Simulation summary

scission of surface-bound CCCC into surface-bound CCC and a carbon adatom on the Al/Ru termination of RuAl(110) by harmonic transition-state theory on rev-vdW-DF2 (remark: this method missed its lab check on barriers) → log10 of the forward rate constant in s⁻¹ (200 °C) 0.2, log10 of the forward rate constant in s⁻¹ (300 °C) 2.5, log10 of the forward rate constant in s⁻¹ (400 °C) 4.1, log10 of the backward rate constant in s⁻¹ (300 °C, per site at unit coverages) 1.0
adsorbed CO2 on bare Ta(110), adsorbed as the whole molecule, 0.81 per square nanometre by r²SCAN+rVV10 (remark: this method missed its lab check; at best metastable, as a reacted form is lower in r2SCAN+rVV10) → adsorption energy (negative if bound) -2.82 eV
GaN, F_i-Si_Ga pair, charge 0, Cs symmetry, local vibrational mode: the 3rd highest of 10 found about its light atoms by r²SCAN (remark: further local modes may be missing; may lie within the host's longitudinal optical band) → share of the mode's kinetic energy (on an N 1.83 Å from the defect's Si, the higher in share of 2 such) 0.23, share of the mode's kinetic energy (on an N 2.34 Å from the defect's F) 0.20, share of the mode's kinetic energy (on an N 1.83 Å from the defect's Si, the lower in share of 2 such) 0.17, share of the mode's kinetic energy (on an N 2.33 Å from the defect's F) 0.14, share of the mode's kinetic energy (on the defect's F) 0.12, share of the mode's kinetic energy (on the defect's Si) 0.04
AlN, H_i-Ti_Al pair, charge -1, spin 1/2, about Cs symmetry, nucleus: Ti with 1 H at 1.73 Å and 4 N at 1.99 to 2.13 Å, part of the defect and with the most spin by DD-PBE0 on HSE06 geometries (remark: transition-metal guests' couplings missed their lab check; the orbital term is left out, and may be large) → axial ⁴⁷Ti hyperfine coupling b (A∥ = a + 2b) -13.9 MHz
aqueous cleavage of the Si-Si bond of SiF-Si across the dimer of a nine-atom cage cut from Si(100) and capped with H (a cluster model of silicon) by water, microsolvated by 3 additional waters, in pure water, associative channel by LC-ωPBE-D3(BJ)/SMD//B3LYP-D4 (remark: this method missed its lab check) → Gibbs energy of the reactant complex relative to the separated reactants (25 °C) 21.6 kJ/mol, Gibbs energy of the first transition state relative to the separated reactants (Si-O forms and H transfer, 25 °C) 80.9 kJ/mol, Gibbs energy of the first intermediate relative to the separated reactants (adduct, 25 °C) 64.5 kJ/mol, Gibbs energy of the second transition state relative to the separated reactants (Si-Si breaks, 25 °C) 82.4 kJ/mol, Gibbs energy of the second intermediate relative to the separated reactants (with the bond broken and a new group on the center, 25 °C) 73.1 kJ/mol, Gibbs energy of the third transition state relative to the separated reactants (2 H transfers, 25 °C) 72.0 kJ/mol
CH3CH2OH* + O* → CH3CH2O* + OH* over Ru(0001) at an O precoverage of 9.8 per nm², surface cell area 1.02 nm² by optB88-vdW//rev-vdW-DF2 (remark: the same calculation in rev-vdW-DF2 missed its lab check on clean surfaces' barriers; a lower minimum lies just before the saddle) → activation barrier from the separately adsorbed reactants 0.34 eV
gaseous BH2(NH3), name: amminedihydridoboron by binary-encounter-Bethe (BEB) theory on Hartree-Fock orbitals with an ωB97M-V threshold (remark: this method missed its lab check) → peak total electron-impact ionization cross section 6.67 Å²
a Ga vacancy near the interface of pseudomorphic Al0.25Ga0.75N on GaN(0001), 1.6 Å into the GaN from interface 2, the N face, (000-1), of GaN against Al0.25Ga0.75N, at a site bonded to 4 N by HSE (remark: one site in one model; the defect moves or rebonds away from this site; this method missed its lab check) → isotropic N-14 hyperfine coupling of the atom with the most spin (charge state +4) 31.2 MHz
clean TiN(100), C atom (in C3H7O; bonded to 3 H and C; one of 2 alike) of the adsorbed product of the step Ti(OiPr)4 → Ti(OiPr)3* + OiPr*, θ = 0.86 nm⁻² by r²SCAN ΔSCF on r²SCAN+rVV10 geometries (remark: not checked against measurements; not fully relaxed in its magnetic state; the product may have lower forms; a charge-transfer final state, so the main line may lie higher) → core-level C 1s binding-energy shift (relative to C bonded to 3 H and C in gaseous Ti(OiPr)4, after adding the adsorbate-free surface's work function) -1.21 eV, final-state (screening) part of the C 1s shift (relative to C bonded to 3 H and C in gaseous Ti(OiPr)4, after adding the adsorbate-free surface's work function) -1.58 eV
BAs in F-43m, [100] compression with full transverse and shear relaxation by r²SCAN → true compressive stress (at 12% compressive strain) 27.0 GPa, true compressive stress (at 14% compressive strain) 29.5 GPa, true compressive stress (at 16% compressive strain) 31.5 GPa, true compressive stress (at 18% compressive strain) 33.0 GPa, true compressive stress (at 20% compressive strain) 33.9 GPa, true compressive stress (at 22% compressive strain) 34.7 GPa
gas-phase dissociation Pt(vtms)(CO)2 → Pt(vtms)(CO) + CO, vtms: vinyltrimethylsilane by ωB97M-V//ωB97X-D3(BJ) (remark: not checked against measurements) → bond dissociation energy at 0 K 1.31 eV
β-Ga2O3 in C2/m, H_i-Li_Ga pair, charge 0, spin 1/2, on the Ga site with 4 O at a mean 1.84 Å, about C1 symmetry, nucleus: Ga with 6 O at 1.92 to 2.08 Å, 2.0 Å from the atom with the most spin by r²SCAN on HSE06 geometries (remark: the isotropic part lacks core polarization; in a test radical the isotropic part was over 25% off the all-electron value) → isotropic ⁶⁹Ga hyperfine coupling a -58.6 MHz, axial ⁶⁹Ga hyperfine coupling b (A∥ = a + 2b) -0.51 MHz
gas-phase dissociative electron attachment e⁻ + Se(tBu)2 → Se(tBu) + tBu⁻ by PBE0-D3(BJ)//ωB97X-D3(BJ) (remark: not checked against measurements) → thermochemical threshold energy at 0 K 2.48 eV
gaseous V(NH2)4, name: tetraamidovanadium by binary-encounter-Bethe (BEB) theory on G0W0 levels//ωB97X-D3(BJ) (remark: not checked against measurements) → total electron-impact ionization cross section at 50 eV 15.5 Å², total electron-impact ionization cross section at 70 eV 16.4 Å², total electron-impact ionization cross section at 100 eV 16.2 Å², total electron-impact ionization cross section at 200 eV 13.1 Å², total electron-impact ionization cross section at 500 eV 7.86 Å², total electron-impact ionization cross section at 1000 eV 4.80 Å²
Zn2SnO4 in P4122, Ba_Zn, substitutional on Wyckoff letter c (multiplicity 4), oxygen coordination number 4, mean neighbour distance 1.99 Å by HSE (remark: a charge may not be stable) → highest stable charge 2 e
amorphous Si2N2O whose surface holds 1.7 NH2, 3.4 OH and 3.4 NH per square nanometre, recoil ejection of Si(NH2) from the surface, simulated at 0 K in a 1.18 nm² cell, one trajectory: Si(NH2) (2 Si-O and 1 Si-N bonds to the surface, Si 2.33 Å below the highest atom) kicked as a whole along the outward normal with 21.56 eV by r²SCAN molecular dynamics (remark: a learned potential made the glass) → force pulling the Si(NH2) back (at 65.23 fs) 1.16 eV/Å, force pulling the Si(NH2) back (at 80.94 fs) 0.58 eV/Å, force pulling the Si(NH2) back (at 97.44 fs) 0.33 eV/Å